Calculated properties

At the PBEsol ΔSCF on r²SCAN+rVV10 geometries level, a Br atom (bonded to Hf; Br-Hf 2.50 Å; one of 2 alike) of intact adsorbed HfBr4 on amorphous SiO2 with 2.1 OSiMe3 and 2.1 OH per nm² (coverage 0.69 per nm²) (remark: its lab check passed, but had no case like this; one small patch, and a learned potential made the glass; the surface is metastable, as it has a lower form) shows a Br 3d5/2 binding energy (referenced to the vacuum level of the adsorbate-free surface, calibrated to one measured line) of 73.75 eV.